## tetragonal LaCdBiO (space group P4/nmm)
DFT-r2SCAN results
net magnetic moment: 0.00 μB per atom

## monoclinic Cu2GaGe (space group P21/m)
DFT-r2SCAN results
formation energy: -0.04 eV per atom

## antiperovskite Sr3BiN, temperature: 900, bands: hse06, doping: 20
Boltzmann transport at a constant relaxation time (r²SCAN's bands fitted to HSE06's, with spin-orbit coupling) results
Seebeck coefficient with 10²⁰ holes per cm³ at 900 K from the bands alone: 130 μV/K
conductivity mass with 10²⁰ holes per cm³ at 900 K: 0.35 mₑ
complexity factor with 10²⁰ holes per cm³ at 900 K: 1.1
peak power factor with holes at 900 K for 10 fs: 13.7 μW/(cm K²)
peak power factor with holes at 900 K for 10 fs along the best axis: 13.7 μW/(cm K²)
ratio of the best axis's peak power factor with holes at 900 K to the worst axis's at that doping: 1.0

## rhombohedral ScAl3O6(01-12) (space group R3)
DFT-r2SCAN results
surface energy: 1.69 J/m²

## orthorhombic BaV3NS4 (space group Pmmn)
DFT-r2SCAN results
formation energy: -1.48 eV per atom

## triclinic CaMgFeTe3 (space group P-1)
DFT-r2SCAN results
largest atomic moment: 3.25 μB
magnetisation: 0.00 T
size of the spin polarisation at Fermi level: 0.00 %
lead of parallel spins over the best other order: -204 meV per magnetic atom

## TaF (space group R-3m)
DFT-r2SCAN results
volume: 14.4 Å³ per atom

## rhombohedral NaMn3AlO8 (space group R-3m)
DFT-HSE06 results
volume: 12.2 Å³ per atom